crystal  symmetry  system  method  remark  result
Ga$_{4}$P$_{3}$As  No. 156  biaxial ε$_{∥}$ = -1%, (11$\bar{2}$0) plane  DFT (r2SCAN)  doubtful  low-frequency dielectric constant 11.4
Mo3WS12  P1  -  DFT (PBEsol)  -  electron band mass 0.78 mₑ